BiFeO3 (P4mm), (100) surface | r2SCAN+U | surface energy: 0.98 J/m2
Sr2C3 (I-43d), (3 2 1) surface plane | DFT (r2SCAN) (remark: perhaps lowered by a distortion) | surface energy: 0.68 J/m2
LiYAlB6 (Pmma), (2 1 1) surface plane | DFT (r2SCAN) | surface energy: 1.92 J/m2
Th4TiGe4MoN14 (P-4), (1 2 1) surface plane | DFT (r2SCAN) (remark: may be polar) | surface energy: 1.46 J/m2
La12Sc7Ga12SbO48 (R-3), (11-20) surface plane | DFT (r2SCAN) | surface energy: 1.23 J/m2
w-BAs, (10-13) surface plane | DFT (r2SCAN) | surface energy: 1.65 J/m2
Nb12RhGe3 (Fm-3), (2 0 1) surface plane | DFT (r2SCAN) | surface energy: 2.30 J/m2
Zr2N (P42/mnm), (1 1 0) surface plane | DFT-PBEsol | surface energy: 2.24 J/m2
Na2PdP2 (Cmcm), (0 1 0) surface plane | r2SCAN+rVV10 | surface energy: 0.50 J/m2
ZnHfN2 (P3m1), (01-12) surface plane | DFT (r2SCAN) | surface energy: 1.52 J/m2
BaInSbF (P4/nmm), (101) surface | r2SCAN+rVV10 | surface energy: 0.38 J/m2
Re3B (R-3c), (10-14) surface plane | DFT (r2SCAN) | surface energy: 2.47 J/m2
BaRu3O6 (Cmcm), (001) surface | DFT (r2SCAN) | surface energy: 0.86 J/m2
Cr4CN3 (P-6m2), (30-31) surface | DFT (r2SCAN) | surface energy: 2.14 J/m2
Ga3AlAs4 (I-42m), (211) surface | DFT (r2SCAN) | surface energy: 0.89 J/m2
Nb4As3Se (P-6m2), (10-10) surface plane | DFT (r2SCAN) | surface energy: 1.77 J/m2
KCu2Te2 (I4/mmm), (1 0 2) surface plane | DFT (r2SCAN) | surface energy: 0.26 J/m2
Zr2C (P42/mnm), (110) surface | DFT (r2SCAN) | surface energy: 2.11 J/m2
Sc3C4 (P4/mnc), (1 0 0) surface plane | DFT (r2SCAN) | surface energy: 1.50 J/m2
In2S (P-3m1), (10-10) surface | DFT (r2SCAN) | surface energy: 0.18 J/m2
Cu4AlSi (Amm2), (0 0 1) surface plane | DFT (r2SCAN) | surface energy: 1.08 J/m2
ordered AgGaTe0.5S1.5 (C2), (2 0 -1) surface plane | DFT (r2SCAN) | surface energy: 0.37 J/m2
CaGeO3 perovskite (Pnma), (0 2 1) surface plane | DFT (r2SCAN) | surface energy: 1.28 J/m2
Sr2Al3 (Fdd2), (111) surface, another cut | DFT (r2SCAN) | surface energy: 0.73 J/m2